First-principles data

HSE06 hybrid DFT gives Cu on Ga's site with added H near the interface of amorphous SiO2 on amorphous InGaZnO4 (2.8 Å into the amorphous InGaZnO4 from interface 1) (remark: one site in one model; one charge is only metastable; the glass itself may hold the carrier; not checked against measurements) a (0/-1) charge transition level above the VBM of amorphous InGaZnO4 of 2.93 eV.

r2SCAN meta-GGA gives interstitial oxygen near the interface between amorphous Al2O3 and the underlying amorphous InGaZnO4 (distance 6.0 Å into a-InGaZnO4 from interface 2, bonding: 2 O (q = +2), 1 Ga + 3 In + 1 Zn (q = -2)) (remark: one site in one model; a metastable level in HSE06; the glass itself may hold the carrier; includes a wider rearrangement of the stack; not converged with the cell's size; the same calculation in HSE06 missed its lab check) a (+2/+1) charge transition level above the VBM of amorphous InGaZnO4 of 0.23 eV and a (-1/-2) charge transition level above the VBM of amorphous InGaZnO4 of 0.51 eV.